DFT results

Calculations on La2Pt2IBr (C2/m) with r²SCAN+D3(BJ)-ATM (remark: doubtful) yield an effective mass of electrons of 1.98 mₑ. With PBEsol, we obtain for LaLuIr4B4N2 (Cmmm) (remark: doubtful: the cell and its end members may not have kept one structure) an excess enthalpy over a mechanical mixture of I4/mmm LaIr2B2N and I4/mmm LuIr2B2N of 5.388 meV atom⁻¹. Calculations on Ti2RhAl3 (P3m1) with HSE06 yield a single-crystal elastic constant C33 of 283.1 GPa, a single-crystal elastic constant C44 of 46.84 GPa, a Voigt-Reuss-Hill Poisson ratio ν_VRH of 0.309, a longitudinal sound speed in the polycrystalline material of 6.184 km s⁻¹, a transverse acoustic velocity v_T in polycrystalline form of 3.253 km s⁻¹ and a θ_D from elastic constants of 430.6 K. With WC, we obtain for VCr3 (Immm) a cell volume per atom of 11.6 Å3/atom. Calculations on lithium metagermanate (Li2GeO3) (P2_12_12_1) with PBEsol yield a bulk modulus B of 68 GPa. Calculations on molybdenum tetraphosphide (MoP4) (C2/m) with PBEsol yield an EPC constant λ of 0.603 and an electronic MFP λ_e (T = 300 K) of 7.711 nm. With LDA, we obtain for β-plumbous oxide (-1% isotropic strain within the (100) plane) (remark: without LO-TO splitting) a highest Γ-point phonon frequency of 423 cm⁻¹. Calculations on Be2Ge2PAs3 (C2) with HSE06 yield a theoretical band gap of 1.31 eV. Calculations on ScPd5P (P4/mmm) with r2SCAN yield a density of states within about 0.2 eV of the Fermi energy of 0.251 states/eV per atom. With PBEsol, we obtain for LaPtGe (P63/mmc) (remark: doubtful) an electron-phonon resistivity at 300 K of 104.9 μΩ cm. Calculations on WMoO6 (R3m) ([0001] axis strained uniaxially by +2%) with PET-MAD-S 1.6 (machine-learned potential) yield a lowest zone-center optical phonon frequency (negative if imaginary) of -46.76 cm⁻¹. Calculations on Ag2IrNiCu2Al2 (P-4m2) with PET-OMat-S (machine-learned potential) yield a shear modulus (VRH average) of 34.55 GPa, a VRH Young's modulus of 95.80 GPa, a single-crystal elastic constant C11 of 179.6 GPa, a single-crystal elastic constant C12 of 105.5 GPa, a single-crystal elastic constant C13 of 133.4 GPa and a single-crystal elastic constant C33 of 162.6 GPa. Calculations on zinc-blende beryllium telluride (ε = -2.25% along [110], all other strain components zero) with HSE06 yield a theoretical band gap of 2.46 eV. Measurements on unstrained BeTe (F-43m) find a band gap of 2.8 eV. Calculations on AlGa3N4 (P-43m) with PBEsol yield a shear modulus (VRH average) of 108.9 GPa, a VRH Young's modulus of 274.7 GPa, a maximum phonon frequency at Γ (simulation cell) of 692.5 cm⁻¹, an excess enthalpy over a mechanical mixture of F-43m GaN and F-43m AlN of 1.432 meV atom⁻¹, a Voigt-Reuss-Hill Poisson ratio ν_VRH of 0.261 and an empirical-model Hv of 16.44 GPa. With LDA, we obtain for vacancy-ordered double perovskite cesium hexabromozirconate (remark: doubtful: it includes the strain energy of another functional's geometry) a ΔE_f of -1.97 eV atom⁻¹. In the lab, it shows a formation enthalpy of -1665 kJ/mol (298 K). Calculations on BiSb3Te4Br4 (Cm) with rVV10 yield a cell volume per atom of 35.3 Å3/atom.